Calculated properties

r²SCAN predicts that UWN4 (P4/mmm) (+1.5% biaxial strain in the (001) plane, other dimensions held) has a lowest ω_opt(Γ) (< 0 if imaginary) of -471.3 cm⁻¹.
SevenNet-0 (machine-learned potential) gives Rb4AuH3 (Fmmm) a lowest ω_opt(Γ) (< 0 if imaginary) of 20.72 cm⁻¹.
rev-vdW-DF2 gives tin ditelluride (P-3m1) a lowest ω_opt(Γ) (< 0 if imaginary) of 99.87 cm⁻¹.
PET-OMat-S (machine-learned potential) predicts that HfTa5Si4 (P4/m) has a lowest ω_opt(Γ) (< 0 if imaginary) of 88.20 cm⁻¹.
r²SCAN gives AgPbTeF (P4/nmm) a lowest ω_opt(Γ) (< 0 if imaginary) of 30.07 cm⁻¹.
PBEsol gives BeMg3TeS3 (Amm2) a lowest ω_opt(Γ) (< 0 if imaginary) of 68.59 cm⁻¹, an average ε∞ of 4.939, a strong-absorption onset (α = 10 μm⁻¹) of 3.692 eV, a reflectance at 589 nm of 18.37 %, a refractive index n (λ = 589 nm) of 2.500 and an absorption index k at 589 nm of 0.002.
PBEsol predicts that Cs2AgLaCl6 (Fm-3m) has a lowest ω_opt(Γ) (< 0 if imaginary) of -32.28 cm⁻¹, an average ε∞ of 3.260, a long-wavelength index of refraction (isotropic average) of 1.806 and an optical birefringence (extraordinary minus ordinary) of 0.000.
PET-MAD-S 1.6 (machine-learned potential) gives Y2Ga2Si2N (I4/mmm) a lowest ω_opt(Γ) (< 0 if imaginary) of 85.40 cm⁻¹.
PET-OMat-S (machine-learned potential) gives CaPb2Te2Se (Immm) a lowest ω_opt(Γ) (< 0 if imaginary) of 37.88 cm⁻¹.
PET-OMat-S (machine-learned potential) gives Ti4ZnSiC2 (P-6m2) a lowest ω_opt(Γ) (< 0 if imaginary) of 90.40 cm⁻¹.
rVV10 predicts that C34H28N4 (C2/m) (at 6 GPa) has a lowest ω_opt(Γ) (< 0 if imaginary) of -89.59 cm⁻¹.
PBEsol predicts that Ag2Rh5 (I4/mmm) has a lowest ω_opt(Γ) (< 0 if imaginary) of 70.14 cm⁻¹.
HSEsol gives Ti2V3Cu (R-3m) a lowest ω_opt(Γ) (< 0 if imaginary) of 113.8 cm⁻¹.
PET-OMat-S (machine-learned potential) predicts that CoNiCu3 (Imm2) has a lowest ω_opt(Γ) (< 0 if imaginary) of 101.0 cm⁻¹.
PET-MAD-S 1.6+D3(BJ) (machine-learned potential) gives GaB3N4 (Imm2) a lowest ω_opt(Γ) (< 0 if imaginary) of -238.8 cm⁻¹.
PBEsol predicts that spinel magnesium scandium sulfide (-1.5% uniaxial strain along [001]) has a lowest ω_opt(Γ) (< 0 if imaginary) of 84.04 cm⁻¹, an average ε∞ of 6.627 and a long-wavelength index of refraction (isotropic average) of 2.574.
r²SCAN predicts that WNi (Pmma) has a lowest ω_opt(Γ) (< 0 if imaginary) of 50.82 cm⁻¹.
r²SCAN predicts that MnFe2Al3 (P4/mmm) (remark: doubtful: it relaxed to a cell whose proportions differ from the given one's by over 8%) has a lowest ω_opt(Γ) (< 0 if imaginary) of 130.5 cm⁻¹.
r²SCAN gives lead(II) metasilicate (P2/c) a lowest ω_opt(Γ) (< 0 if imaginary) of 26.18 cm⁻¹.
MACE-MPA-0 (machine-learned potential) gives TiNb2Mo (Immm) a lowest ω_opt(Γ) (< 0 if imaginary) of 152.0 cm⁻¹.
MACE-MPA-0 (machine-learned potential) gives Ti5Ir6Al (Immm) a lowest ω_opt(Γ) (< 0 if imaginary) of 63.96 cm⁻¹.
HSE06+D3 predicts that CS2 (P42/mnm) (+2.25% biaxial strain in the (001) plane, other dimensions held) has a lowest ω_opt(Γ) (< 0 if imaginary) of 32.97 cm⁻¹.
MACE-MPA-0 (machine-learned potential) gives Gd6CoTe2 (P-62m) a lowest ω_opt(Γ) (< 0 if imaginary) of 52.06 cm⁻¹.
MACE-MPA-0 (machine-learned potential) predicts that MgPd2Ag (Fm-3m) has a lowest ω_opt(Γ) (< 0 if imaginary) of 109.6 cm⁻¹.
PBEsol predicts that Hf3Zr2NbN6 (P3m1) has a lowest ω_opt(Γ) (< 0 if imaginary) of 63.92 cm⁻¹.
PBEsol gives CSi7 (I-42m) a lowest ω_opt(Γ) (< 0 if imaginary) of 156.6 cm⁻¹.
r2SCAN+D3(BJ) predicts that Mo2S2SeTe (P3m1) (-1% biaxial strain in the (0001) plane) has a lowest ω_opt(Γ) (< 0 if imaginary) of 29.18 cm⁻¹.
SevenNet-l3i5 (machine-learned potential) gives CaFeIrGe2 (I-4m2) a lowest ω_opt(Γ) (< 0 if imaginary) of 95.84 cm⁻¹.
rVV10 gives ReMo3S7Se (P3m1) a lowest ω_opt(Γ) (< 0 if imaginary) of 19.23 cm⁻¹.
PBEsol gives Nb2Sn (I4/mmm) a lowest ω_opt(Γ) (< 0 if imaginary) of 166.2 cm⁻¹.
r2SCAN+D3(BJ) gives C10H24Cu2N4O8 (P-1) (remark: not the ground state) a lowest ω_opt(Γ) (< 0 if imaginary) of 54.59 cm⁻¹.
r²SCAN predicts that Ba3Zn2Ge2 (Immm) has a lowest ω_opt(Γ) (< 0 if imaginary) of 47.25 cm⁻¹.